| Compound | Symmetry | System | Method | Remark | Defect formation energy [eV] |
|---|---|---|---|---|---|
| HfZrS3Te | P-3m1 | neutral S_Hf, relative to the pure elements, supercell of 36 atoms | rev-vdW-DF2 | doubtful: it includes the strain energy of another functional's geometry | 6.50 |